Calculations on Cs2SBr4 (P4/mmm) with r2SCAN+rVV10 yield a ΔEf of -1.14 eV per atom. With r2SCAN meta-GGA, we obtain for In2SbTe2 (I4/mmm) a ΔEf of -0.29 eV per atom.